We ran r2SCAN on Nb3Se2S4 in #1 and found that its calculated electronic band gap is 0.0 eV.
When IrAg in P-6m2 is calculated with revPBE, the calculated electronic band gap is 0.0 eV.
We ran HSE06@PBE on an aluminum antimonide(110) slab (film 19.8 angstroms in thickness) and found that its calculated electronic band gap is 1.3 eV. When bulk AlSb (F-43m) is measured, the band gap is 1.58 eV (indirect).
When a germanium-for-arsenic substitution (GeAs) (site 1 of 2) in ordered GaP0.5As0.5 in #160 (site fraction 1/8) is calculated with PBEsol, the substitution energy E_sub is 1.1 eV.